First-principles data

Calculations on Sc4Pt2Zn5 (space group P2/m, no. 10) with r²SCAN yield a ratio of absorption cross-section to particle volume for a small sphere suspended in water at wavelengths of 400 to 700 nm of 22 μm²/μm³ and a ratio of absorption cross-section to particle volume for a small sphere suspended in water at wavelengths of 700 to 1350 nm of 4.7 μm²/μm³.